We ran r2SCAN on magnesium metasilicate (Pbca, No. 61) and found that its elastic constant (C44) is 82.0 GPa, its elastic constant (C55) is 86.7 GPa and its elastic constant (C66) is 79.3 GPa.
When C9H9NO3 (P-1, No. 2) is calculated with r²SCAN+rVV10, the distance to the next valence band is 0.10 eV.
We ran r²SCAN+rVV10 shifted to the HSE06 gap on ZnGaCl4 (P-1) and found that its refractive index at 589 nm (at 12° from b) is 1.84, its refractive index at 589 nm (at 18° from a) is 1.85 and its refractive index at 589 nm (perpendicular to the ab plane) is 1.92.
We ran r2SCAN on Ca5Si3F (I4/mcm, No. 140) and found that its formation energy is -1.18 eV per atom.
When NaIrF5 (sodium iridium fluoride) (C2/c, No. 15) is calculated with r2SCAN, the hole mass (along c) is 1.9 m_e.
When KCdCl2F (P2_1/m, No. 11) is calculated with r²SCAN + SOC, the valence spin splitting is 0.00 meV, the valence spin splitting coefficient α is 0.00 eV Å, the conduction spin splitting is 0.00 meV and the conduction spin splitting coefficient α is 0.00 eV Å.
We ran r2SCAN on Zr2Al3 intermetallic (P4/m, No. 83) and found that its electrons per atom (filled shells, Zr 4d) is 3.3, its band centre from the Fermi level (filled shells, Zr 4d) is -1.84 eV, its electrons per atom (filled shells, Al 3p) is 2.1 and its band centre from the Fermi level (filled shells, Al 3p) is -2.91 eV.
When Y2IrPt3Ge4 (yttrium iridium platinum germanide) (P-4m2, No. 115) is calculated with r2SCAN, the interband ε2 (3 eV) is 12 and the interband ε2 (5 eV) is 8.1.
We ran r2SCAN on α-divanadium carbide and found that its mean Bader charge (V) is 0.99 e and its mean Bader charge (C) is -1.98 e.
We ran r2SCAN on HfZrTiNi3PdAs4 (Pm, No. 6) and found that its states at the Fermi level is 0.15 per eV per atom.
When Ba4SbPO (I4mm, No. 107) is calculated with r²SCAN+rVV10, the gap slope with pressure is -42.4 meV/GPa, the computed gap slope with log volume is 1.70 eV, the computed least direct gap slope with log volume is 1.70 eV and the hydrostatic bulk modulus is 39.9 GPa.
We ran r2SCAN on Cu6ZnSi (copper zinc silicide) (P-6m2, No. 187) and found that its permittivity at 633 nm (ε1) is -13 and its permittivity at 633 nm (ε2) is 8.1.
We ran HSE06 on FeCH3PO3·H2O (P2_1, No. 4) and found that its computed least direct gap is 4.12 eV.
We ran r²SCAN+U on Cs3Ag2UBr9 (P-3m1) and found that its energy above hull is 27 meV/atom and its density is 4.76 g/cm³.
We ran r2SCAN on 6H-perovskite Ba3CaRu2O9 and found that its electron density of states mass is 13 m_e, its effective density of conduction states at 300 K is 1.1e+21 per cm³, its distance to the next conduction band of its spin is 0.00 eV, its hole mass is 4.3 m_e, its hole density of states mass is 7.0 m_e and its effective density of valence states at 300 K is 4.7e+20 per cm³.
We ran HSE06 on C12H12N2O16Yb2 (P-1) and found that its computed band gap is 4.23 eV.